At the HSE level, Mg₂CdZnTe₄ (Pmm2, No. 25) shows a density ρ of 4.655 g/cm3 and a mean nearest-neighbor separation of 2.756 Å. At the r²SCAN level, MoMnAs (P4/nmm, No. 129) shows a density of states within about 0.4 eV of the Fermi energy of 0.566 states/eV per atom and a largest local spin magnetic moment μ_spin of 3.562 μB. According to PBEsol+SOC, LaIrAl₆ (P4/mmm, No. 123) has a calculated energy band gap of 0.00 eV. At the optPBE-vdW level, TiWCo5NiAl4 (Pmmm) shows a density of states within about 0.4 eV of the Fermi energy of 0.736 states/eV per atom. At the r²SCAN+rVV10 level, TaMoCo3Cu (R3m) shows a volume of 12.7 Å³ per atom. At the r²SCAN level, CsZnBi (P4/nmm) shows a density ρ of 6.259 g/cm3, a mean nearest-neighbor separation of 3.187 Å, a cell parameter a of 4.919 Å, a unit cell dimension c of 8.932 Å and an average distance from the Cs site to its 9 nearest neighbors of 3.895 Å. At the RPA@r²SCAN level, CH₂P₄ (P1, No. 1) (remark: doubtful: it includes the strain energy of another functional's geometry) shows a formation enthalpy of 0.28 eV per atom. At the GGA-PBEsol level, TiMn2In (P4/mmm) (remark: doubtful) shows a formation enthalpy of -0.02 eV per atom. At the GGA-PBEsol level, CuCr₂S₄ (P2/m, No. 10) shows a density of states within about 0.2 eV of the Fermi energy of 0.515 states/eV per atom, a largest local spin magnetic moment μ_spin of 2.606 μB and an energy per atom referenced to the I41/amd structure of 100.2 meV atom⁻¹. At the r²SCAN level, cubic perovskite SrNbO₃ (Pm3̄m, No. 221) ((001) in-plane biaxial strain of +2%) shows a density ρ of 5.602 g/cm3, a mean nearest-neighbor separation of 2.196 Å, a shortest O–neighbor distance in the first coordination shell of 1.996 Å, a first-shell O bond distance (max.) of 2.060 Å and a strain perpendicular to the (001) plane of -1.161 %. At the HSE level, ZrPtSn2S8 (C2/m) shows a calculated lowest direct band-gap energy E_dir of 1.637 eV. According to r²SCAN+D3(BJ)-ATM+SOC, Hf5W2 (R-3m) (remark: doubtful: the cells may differ in a second way, such as a distortion that only some of them made, so their differences needn't come from the stated change) has a density of states within about 0.2 eV of the Fermi energy of 1.321 states/eV per atom. According to r²SCAN, Zr₃NiGe₂Si₂ (Pmm2, No. 25) (under 5 GPa) has a density of states within about 0.2 eV of the Fermi energy of 0.344 states/eV per atom. According to GGA-PBEsol, NbMo₃CN₃ (P3m1, No. 156) (+2.4% biaxial (0001) strain at constant perpendicular cell length) has a density of states within about 0.2 eV of the Fermi energy of 0.357 states/eV per atom, an elastic strain energy of 26.83 meV atom⁻¹ and a mean in-plane stress σ∥ (positive = tensile) of 17.32 GPa. According to PET-OMat-S (machine-learned potential), Y2PdMn3Al4 (P-4m2) (remark: doubtful: it relaxed to a cell whose proportions differ from the given one's by over 8%) has a formation enthalpy of -0.28 eV per atom. According to GGA-PBEsol, Ca₃NiTiO₆ (R3̄c, No. 167) (with the lattice vectors of Ca₃NiMnO₆) has a magnetic moment of 0.18 μ_B/atom. According to Tersoff (force field), 4H-Ge (P6₃/mmc, No. 194) (remark: without LO-TO splitting) has a highest phonon wavenumber at q = 0 (without LO–TO splitting) of 330 cm-1. In the lab, Ge (diamond, Fd-3m) shows a highest zone-centre phonon of 300.6 cm⁻¹ (Raman). According to HSE, Al₅BN₅P (Cm, No. 8) has a calculated lowest direct band-gap energy E_dir of 1.762 eV. According to vdW-DF3-opt2, Au₅Zn₄Sn (P4/mmm, No. 123) (remark: doubtful: it includes the strain energy of another functional's geometry) has a formation enthalpy of -0.15 eV per atom. At the WC level, Zr₄PtCu (I422, No. 97) ((100) in-plane biaxial strain of -1%) shows a density of states within about 0.2 eV of the Fermi energy of 1.131 states/eV per atom. According to HSE, Ba₃GaO₄F (I4/mcm, No. 140) has a calculated lowest direct band-gap energy E_dir of 5.798 eV. At the GGA-PBEsol level, CsKTi₂O₁₂I₂ (C2, No. 5) ((001) in-plane biaxial strain of +2.4%) shows an elastic strain energy of 3.449 meV atom⁻¹ and a mean in-plane stress σ∥ (positive = tensile) of 1.470 GPa. According to GGA-PBEsol, Zn₂HgS₂Te (I4̄m2, No. 119) (under 3 GPa) has a hole effective mass (harmonic mean over directions) of 0.159 mₑ. At the GGA-PBEsol level, Mn2AgAl3 (P4/mmm) shows a cell parameter a of 2.775 Å, a unit cell dimension c of 10.70 Å, a density ρ of 6.023 g/cm3, a mean nearest-neighbor separation of 2.587 Å, a shortest Mn–neighbor distance in the first coordination shell of 2.545 Å and a first-shell Mn bond distance (max.) of 2.775 Å.